HSE06 on r2SCAN geometries gives a Ga atom (bonded to 5 O; 2.39 Å from the defect) at interstitial H (charge +1; as a hydroxyl; nearest metals Ga at 2.3 Å, Ga at 2.4 Å, Ga at 2.6 Å, Zn at 2.6 Å and Ga at 3.1 Å) in amorphous Ga-Zn oxide (Ga:Zn = 5:1) (remark: such values missed their lab check; a learned potential made the glass) a ⁷¹Ga quadrupolar coupling constant C_Q of 7.6 MHz.
RPBE gives Si diffusion along the coincidence interface of Rh(111) with Si-terminated 3C-SiC(111) (4:3 supercell match, relative rotation 30°, with the strain (0.7% and 0.7%) applied to SiC) (remark: the same calculation in r2SCAN missed its lab check; an idealized interface) a segregation energy referenced to the solute's lowest-energy site in bulk Rh (negative values favor segregation) of -0.11 eV.
RPBE gives a single Ti adatom at an A step (with a square microfacet) of Cu(111) (remark: the same calculation in r2SCAN+rVV10 missed its lab check on metal adatoms; the adatom is metastable, as it's lower once it enters or rearranges the surface) an adsorption energy at the step foot, relative to the free atom (negative = bound) of -3.718 eV.
HSE06 on r2SCAN geometries gives an O atom (bonded to 3 Ga; 3.65 Å from the defect) at interstitial H (charge -1; as a hydroxyl; nearest metals Ga at 2.4 Å, Zn at 2.6 Å, Zn at 2.7 Å, Zn at 3.1 Å and Ga at 3.2 Å) in amorphous Ga-Zn mixed oxide with a molar Ga-to-Zn ratio of 2:1 (remark: such values missed their lab check; a learned potential made the glass; metals trap two of the electrons) a C_Q(¹⁷O) of 5.03 MHz.
rev-vdW-DF2 predicts that the reaction CH* → C* + H* on Si-terminated tetragonal WSi2(112) precovered with 4.8 Cl per nm² (lateral cell area: 1.24 nm²) (remark: this method missed its lab check on clean surfaces' barriers; the surface itself rearranges) has an activation energy from the adsorbed reactant of 1.83 eV, a reverse activation energy relative to the separately adsorbed products of 0.62 eV and a coverage-induced shift of the transition-state energy from its clean-surface value, both relative to the gas phase of 0.01 eV.
r2SCAN+rVV10 gives the etch step *NH + HF(g) → F (held as an anion, near the surface but with no covalent bond to it) + *NH-H (HF splitting its H-F bond) on AlN(10-10) surface with one NH2 on every surface Al atom and one H on every surface N atom (0.93 nm² slab model) (remark: other bonds change too) a zero-point vibrational energy (ZPVE) contribution to the reaction energy from isolated reactants to product of 0.09 eV.
HSE06-D3(BJ)//r2SCAN+rVV10 predicts that the reaction Sn(C2H5)3* + F* → Sn vacancy + SnF(C2H5)3(g) at a top Sn atom (originally bonded to 6 F) on SnF4(001) (A = 1.65 nm² per surface cell) (remark: not checked against measurements; a state may be metastable) has a desorption energy of the volatile etch product of 2.51 eV.
r2SCAN gives a Zn atom (bonded to 4 O; 2.42 Å from the defect) at interstitial H (charge +1; as a hydroxyl; nearest metals Ga at 2.4 Å, Zn at 2.4 Å, Zn at 2.5 Å, Zn at 2.9 Å and Zn at 3.0 Å) in amorphous Ga-Zn mixed oxide with a molar Ga-to-Zn ratio of 1:2 (remark: not checked against measurements; a learned potential made the glass; includes a lasting rearrangement of the glass; without the cell's charged background, about 0.2 eV higher per unit of positive charge; with the core hole its sign may differ) an initial-state Zn 1s core-level binding energy shift relative to the Zn average in the defect-free film of -0.05 eV and an initial-state Zn 1s core-level binding energy shift relative to the same atom in the defect-free structure of -0.18 eV.
PBEsol ΔSCF on r2SCAN+rVV10 geometries predicts that a C atom (bonded to H, 2 C and Pt; one of 3 alike) of intact adsorbed Pt(MeCp)Me3 on (-111)-oriented monoclinic ZrO2 after surface hydroxylation (4.5 × 10¹⁴ OH/cm² in bridging sites) (surface concentration Γ = 0.75 nm⁻²) (remark: its lab check passed, but had no case like this) has a C 1s binding energy (referenced to the vacuum level of the adsorbate-free surface, calibrated to one measured line) of 289.45 eV.
HSE06 gives the vacancy–H complex (Vac_Si–H_i) in alpha-quartz SiO2 (ground-state configuration in each charge state) (remark: the supercell may bias an open shell's anisotropy; depends on the cell's size; not checked against measurements) a formation enthalpy change ΔH_f of the defect (q = +1, E_F = E_VBM) at -1.5% hydrostatic volumetric strain of -62 meV, a formation enthalpy change ΔH_f of the defect (q = +1, E_F = E_VBM) at +1.5% hydrostatic volumetric strain of 104 meV, an E_form(ε_biax = -2%) − E_form(ε_biax = 0), (001) plane, q = +1, E_F = E_V of 88 meV, an E_form(ε_biax = +2%) − E_form(ε_biax = 0), (001) plane, q = +1, E_F = E_V of 128 meV, an E_form(ε = -1%) − E_form(ε = 0), uniaxial σ ∥ [100], q = +1, E_F = E_V, lowest-energy orientation of -45 meV and an E_form(ε = +1%) − E_form(ε = 0), uniaxial σ ∥ [100], q = +1, E_F = E_V, lowest-energy orientation of -32 meV.
binary-encounter-Bethe (BEB) theory on Hartree-Fock orbitals with an ωB97M-V threshold gives gaseous B(iPr)3 (name: triisopropylborane) (remark: not checked against measurements) a σ_ion (total, electron impact, 70 eV) of 26.4 Å², a σ_ion (total, electron impact, 100 eV) of 25.7 Å², a σ_ion (total, electron impact, 200 eV) of 20.2 Å², a σ_ion (total, electron impact, 500 eV) of 11.8 Å² and a σ_ion (total, electron impact, 1000 eV) of 7.12 Å².
harmonic transition-state theory on r2SCAN+rVV10//rev-vdW-DF2 gives SiH2Cl2* → SiHCl2* + H* on Si-terminated IrSi(011) (b < a < c) with 7.6 Si nm⁻² preadsorbed (lateral cell area: 1.57 nm²) (remark: the same calculation in rev-vdW-DF2 missed its lab check on clean surfaces' barriers; a pose with a barely broken bond is lower; an adsorbed state may be short-lived) a log10(k_rev/s⁻¹) at 300 °C, per site at unit coverages of 0.9.
RPBE predicts that a supported Sb_6 cluster on bare ZrN(100) (unreacted adsorbed state) (remark: the same calculation in r2SCAN+rVV10 missed its lab check; the program warned about an electronic state; the flat form isn't level) has a ΔE(upright or heaped − flat-lying) of -0.22 eV.
r2SCAN + Kubo-Greenwood on PBEsol geometries predicts that randomly placed interstitial N atoms in CoSi in P213 (3.1 per 100 lattice sites, begun with parallel moments, atoms at rest, averaged over directions, two spin channels in parallel) (remark: not checked against measurements; spin mixing could raise it; unreliable and perhaps mostly an artifact, as the method gives even the perfect crystal a sizable resistivity; the host has few or slow carriers, so it may be off severalfold; this functional tends to overestimate metals' moments) has an electrical resistivity in the T → 0 limit of 436 μΩ-cm and a specific residual resistivity of the defects ρ_0/c of 140 μΩ cm per % of sites.
rev-vdW-DF2 gives the band of the bend of OH bonded to two Hf (the highest in wavenumber of 5 such; one mode per cell) at the reacting site before the step O-H* + RuCp2 → O-Ru(C5H5)* + CpH on hydroxylated (-111)-oriented monoclinic HfO2 surface with 2.3 × 10¹⁴ terminal and 2.3 × 10¹⁴ bridging OH per cm² (A_cell = 1.3 nm²) (remark: not checked against measurements) an absolute IR intensity A per cell (E-field perpendicular to the surface) of 0.3 km/mol.
BEEF-vdW on rescaled rev-vdW-DF2 geometries predicts that the Ir_Ni defect 3.8 Å beneath the Si-terminated (111) surface of NiSi2 (remark: the same calculation in rev-vdW-DF2 missed its lab check on pure metals) has a reaction energy for substituting Ir for Ni, consuming solid Ir and forming ferromagnetic solid Ni of -0.65 eV.
PBEsol on HSE06 geometries gives the F–N complex (F_O–N_O) in zircon (ZrSiO4) (charge +1, spin 1/2, about Cs symmetry, nucleus: Si with 3 O at 1.62 to 1.63 Å and 1 N at 1.74 Å, 1.74 Å from the atom with the most spin) (remark: the isotropic part lacks core polarization) a ²⁹Si Fermi contact term of 30.5 MHz and a b(²⁹Si) (A∥ = a + 2b) of 0.95 MHz.
harmonic transition-state theory on RPBE//rev-vdW-DF2 gives the reaction Ta(CH3)3Cl2* → Ta(CH3)3Cl* + Cl* on Si-terminated TaSi2(10-12) precovered with 11.8 Si per nm² (1.53 nm² cell) (remark: no saddle, as the path falls straight to the products; may be too fast, as any rise to the separated fragments isn't counted; the reactant is unbound in this method, so this means little) a log10 of the forward rate coefficient in s⁻¹ at 200 °C of 13.0, a log10 of the forward rate coefficient in s⁻¹ at 300 °C of 13.1 and a log10 of the forward rate coefficient in s⁻¹ at 400 °C of 13.1.
CCSD(T)//ωB97X-D3(BJ) predicts that gaseous BCl2(NC4H8) (name: dichloro(pyrrolidino)borane) (remark: not checked against measurements; the ion is at best metastable) has a VDE of the anion of 0.69 eV.
r2SCAN+rVV10 gives polar Pca2₁ Hf0.5Zr0.5O2 with cation-site Ga and anion-site F fractions of 3.12% and 1.56% respectively (zero external stress, one Zr16Hf15GaO63F SQS supercell, one domain, index 1 for the long axis and 3 for the polar axis, pointing along P relative to fluorite) (remark: not checked against measurements) a 33 component of the piezoelectric stress tensor e of -1.56 C/m2, a 31 component of the piezoelectric stress tensor e of -1.84 C/m2, a 32 component of the piezoelectric stress tensor e of -1.69 C/m2, a 15 component of the piezoelectric stress tensor e of -0.33 C/m2 and a 24 component of the piezoelectric stress tensor e of 0.68 C/m2.
HSE06 gives In replacing Hf near the interface of an amorphous HfO2 layer on amorphous InGa3Zn2O8 (z = 0.6 Å into a-HfO2 (z = 0 at interface 2), bonding neighbors: 6 O) (remark: one site in one model; a metastable level; includes a wider rearrangement of the stack; involves a charge at which the stack's own anions bond to each other; not converged with the cell's size; this method missed its lab check; includes rebonding) a total mass-weighted displacement, +1/0 of 23.5 amu^½ Å.
r2SCAN+rVV10 gives one HF molecule in non-crystalline GeSe2 (at one cell's bottleneck, in a ring of 13 Ge and 13 Se atoms, centred 2.9 Å from the nearest atom of the undisturbed glass, closest contact H to Se 2.40 Å) (remark: not checked against measurements; a learned potential made the glass) a permeation barrier (highest point on the lowest-barrier path through the glass, relative to the free gas) of -0.19 eV, a diffusion barrier (highest point on the lowest-barrier path through the glass, relative to the lowest-energy site) of 0.43 eV and a permeation-barrier zero-point correction ΔE_ZPE of 0.02 eV.
G0W0@ωB97X-D3(BJ)//ωB97X-D3(BJ) predicts that gaseous Ti(vinyl)(NMe2)3 (name: tris(dimethylamido)(vinyl)titanium) (remark: not checked against measurements) has an ionisation energy of occupied level 13, counted from the highest, degenerate levels grouped of 15.9 eV, an ionisation energy of occupied level 14, counted from the highest, degenerate levels grouped of 17.7 eV, an ionisation energy of occupied level 15, counted from the highest, degenerate levels grouped of 19.7 eV, an ionisation energy of occupied level 16, counted from the highest, degenerate levels grouped of 22.8 eV and an ionisation energy of occupied level 17, counted from the highest, degenerate levels grouped of 27.0 eV.
r2SCAN with a full core hole gives an O atom (of a hydroxyl; neighbours Zn at 1.99 Å (which has 4 O), Zn at 2.07 Å (4 O), In at 2.17 Å (5 O); H at 1.022 Å; 1.02 Å from the defect) at interstitial H (charge +1; as a hydroxyl; nearest metals Zn at 2.4 Å, Zn at 2.5 Å, Zn at 2.5 Å, Zn at 2.6 Å and In at 2.7 Å) in amorphous In-Zn oxide (In:Zn = 1:5) (1 eV broadening, energy scale calibrated to ZnO's measured peak) (remark: such values missed their lab check; a learned potential made the glass) a photon energy at which the O K-edge absorption cross section first reaches 0.25 Mb of 533.10 eV, an E_centroid (O K-edge XAS, 528–548 eV) of 539.81 eV, an oxygen K-edge absorption peak energy (1st of 3 peaks) of 535.1 eV, an E_peak (O K-edge XAS, 2nd of 3 peaks) of 539.6 eV and an O K-edge XANES peak position (peak 3 of 3) of 545.1 eV.